DFT results

crystal, system, theory, remark, 0 K thermochemical limit for the reaction [eV]
gas-phase dissociative ionization e⁻ + YCl3(SMe2) → YCl3⁺ + Me2S + 2 e⁻, -, PBE0-D3(BJ)//ωB97X-D3(BJ), not checked against measurements, 11.70
gas-phase dissociative ionization e⁻ + AlCl(NMe2)2 → AlCl(NMe2) + NMe2⁺ + 2 e⁻, -, r2SCAN-D4//ωB97X-D3(BJ), "not checked against measurements; a ground state's spin is unsure; the ion is taken intact, though it has a lower isomer", 12.17
gas-phase dissociative ionization e⁻ + W(CO)4(NCMe) → W(CO)3(NCMe) + CO⁺ + 2 e⁻, NCMe: acetonitrile, PBE0-D3(BJ)//ωB97X-D3(BJ), not checked against measurements, 15.94
"dissociative electron ionisation of an isolated Sn(O)H molecule giving neutral SnO, H⁺ and 2 outgoing electrons", -, ωB97M-V//ωB97X-D3(BJ), not checked against measurements, 14.29
gas-phase ion-pair formation e⁻ + Si(OMe)3(OPh) → Si(OMe)2(OPh)⁺ + OCH3⁻ + e⁻, -, ωB97M-V//ωB97X-D3(BJ), not checked against measurements, 9.94
gas-phase electron-impact dissociative ionization e + Mg(OH)2 → Mg(OH)⁺ + OH + 2e, -, ωB97M-V//ωB97X-D3(BJ), not checked against measurements, 12.03
reaction VO2F(g) + e⁻ → VOF⁺(g) + O⁻(g) + e⁻, -, CCSD(T)//ωB97X-D3(BJ), not checked against measurements; some of this molecule's thresholds have a large triples correction, 13.17
gas-phase ion-pair formation e⁻ + GeMe2(OMe)2 → GeMe(OMe)2⁺ + CH3⁻ + e⁻, -, PBE0-D3(BJ)//ωB97X-D3(BJ), not checked against measurements, 10.02
gas-phase ion-pair process e⁻ + Te(NCO)2 → Te(NCO)⁺ + NCO⁻ + e⁻, -, B2GP-PLYP-D3(BJ)//ωB97X-D3(BJ), not checked against measurements, 7.66
dissociative electron attachment to gas-phase GeF2(OH) yielding F⁻ and GeF(OH), -, B2GP-PLYP-D3(BJ)//ωB97X-D3(BJ), not checked against measurements, -0.41
gas-phase dissociative ionization e⁻ + InMe(NHMe) → InMe + NHMe⁺ (rearranged) + 2 e⁻, -, ωB97M-V//ωB97X-D3(BJ), not checked against measurements, 7.24
dissociative attachment process e + NbOCl2 → O + NbCl2⁻ in the gas phase, -, ωB97M-V//ωB97X-D3(BJ), not checked against measurements; a ground state's spin is unsure, 5.75
dissociative electron attachment to gas-phase AlClBr2 yielding Br⁻ and AlClBr, -, PBE0-D3(BJ)//ωB97X-D3(BJ), not checked against measurements, 0.85
the gas-phase dissociative electron attachment e⁻ + Co(allyl) → Co⁻ + allyl, -, PBE0-D3(BJ)//ωB97X-D3(BJ), not checked against measurements, 0.86
gas-phase dissociative electron attachment e⁻ + GaMe3(CO) → GaMe3⁻ + CO, -, r2SCAN-D4//ωB97X-D3(BJ), not checked against measurements, 0.24
gas-phase electron-impact dissociative ionization e + SbHBr → SbH⁺ + Br + 2e, -, r2SCAN-D4//ωB97X-D3(BJ), not checked against measurements, 11.55
the gas-phase dissociative electron attachment e⁻ + TaCl2 → TaCl⁻ + Cl, -, PBE0-D3(BJ)//ωB97X-D3(BJ), "not checked against measurements; includes a large, rough spin-orbit shift; a ground state's spin is unsure", 4.05
gas-phase dissociative ionization e⁻ + Si(vinyl)3 → Si(vinyl)2⁺ + C2H3 + 2 e⁻, -, CCSD(T)//ωB97X-D3(BJ), not checked against measurements, 10.72
gas-phase dissociative electron attachment e⁻ + LaH(OMe)2 → LaH(OMe)⁻ + OCH3, -, ωB97M-V//ωB97X-D3(BJ), not checked against measurements, 4.16
dissociative ionization of gaseous Si(SiH3)Cl3 by electron impact to give SiCl3 + SiH3⁺ + 2 e⁻, -, B2GP-PLYP-D3(BJ)//ωB97X-D3(BJ), not checked against measurements, 11.30
gas-phase dissociative ionization e⁻ + Ni(MeCp) → Ni + MeCp⁺ + 2 e⁻, -, r2SCAN-D4//ωB97X-D3(BJ), not checked against measurements; an electronic state is unsure; a ground state's spin is unsure, 10.46
ion-pair production in the gas phase (e + Co(CO)2(NO)(N2) → N2⁺ + Co(CO)2(NO)⁻ + e), -, r2SCAN-D4//ωB97X-D3(BJ), not checked against measurements, 14.34
the gas-phase dissociative electron attachment e⁻ + AlCl2(OtBu) → AlCl(OtBu) + Cl⁻, -, r2SCAN-D4//ωB97X-D3(BJ), not checked against measurements, 1.38
the gas-phase dissociative ionization e⁻ + MgCpBr → MgCp + Br⁺ + 2 e⁻, -, B2GP-PLYP-D3(BJ)//ωB97X-D3(BJ), not checked against measurements, 15.92
gas-phase dissociative electron attachment e⁻ + GaH3(NHMe2) → GaH2(NHMe2) + H⁻, -, ωB97M-V//ωB97X-D3(BJ), not checked against measurements, 2.80
dissociative electron attachment to gas-phase HfClBr3 yielding Cl⁻ and HfBr3, -, CCSD(T)//ωB97X-D3(BJ), not checked against measurements, 1.67
gas-phase dissociative electron attachment e⁻ + Co(EtCp) → Co + EtCp⁻, -, B2GP-PLYP-D3(BJ)//ωB97X-D3(BJ), not checked against measurements, 1.14
the gas-phase dissociative ionization e⁻ + SbHMe → SbMe⁺ + H + 2 e⁻, -, CCSD(T)//ωB97X-D3(BJ), not checked against measurements, 10.54
the gas-phase ion-pair formation e⁻ + Ni(PF3)3 → Ni(PF3)2⁺ + PF3⁻ + e⁻, -, ωB97M-V//ωB97X-D3(BJ), not checked against measurements; the double hybrid and the other functionals disagree, 9.00
gas-phase dissociative ionization e⁻ + InMe3(py) → InMe2(py) + CH3⁺ + 2 e⁻, py: pyridine, PBE0-D3(BJ)//ωB97X-D3(BJ), not checked against measurements, 12.70
gas-phase electron-impact dissociative ionization e + SiHF3 → SiF3⁺ + H + 2e, -, r2SCAN-D4//ωB97X-D3(BJ), not checked against measurements, 13.29
gas-phase ion-pair formation e⁻ + Ni(MeCp)H → NiH⁺ + MeCp⁻ + e⁻, -, r2SCAN-D4//ωB97X-D3(BJ), not checked against measurements, 10.06